Simulation summary

At the r²SCAN level, ZnSiN2 (R3m) ([1-100], [0001] shear strain component = +6.75%) shows an E(ε) − E(0) of 11.74 meV atom⁻¹ and a shear stress of 5.242 GPa.
According to GGA-PBEsol, orthorhombic LaGaO3 (Pnma) (+1.5% biaxial strain in the (001) plane, other dimensions held) has an E(ε) − E(0) of 5.814 meV atom⁻¹ and a mean in-plane normal stress in the tension-positive convention of 5.102 GPa.
At the EAM (force field) level, awaruite (FeNi3) (-3% strain applied along the [110] axis) shows an E(ε) − E(0) of 6.849 meV atom⁻¹ and a uniaxial stress (tension positive) of -6.977 GPa.
At the PET-OMat-S (machine-learned potential) level, GaNi2Pd (P4/mmm) (-1.6% biaxial strain parallel to (110)) shows an E(ε) − E(0) of 5.719 meV atom⁻¹ and a mean in-plane normal stress in the tension-positive convention of -4.550 GPa.
According to r²SCAN, In2YCsI4Br2 (P1) (+2% strain applied along the [001] axis) (remark: doubtful: the differences between the cells may be largely numerical noise or rounding) has an E(ε) − E(0) of 0.166 meV atom⁻¹.
At the r²SCAN level, AlY2N3 (Immm) (ε_biax = +2.4% in the (010) plane, all other strains zero) shows an E(ε) − E(0) of 19.77 meV atom⁻¹ and a mean in-plane normal stress in the tension-positive convention of 9.556 GPa.
According to BEEF-vdW, NiCu5Pt2 (I4/mmm) (-2% biaxial strain parallel to (100)) has an E(ε) − E(0) of 8.392 meV atom⁻¹ and a mean in-plane normal stress in the tension-positive convention of -5.074 GPa.
At the LDA+SOC level, KIF2 (P63/mmc) (+3% biaxial strain in the (10-10) plane, other dimensions held) shows an E(ε) − E(0) of 6.898 meV atom⁻¹ and a mean in-plane normal stress in the tension-positive convention of 1.463 GPa.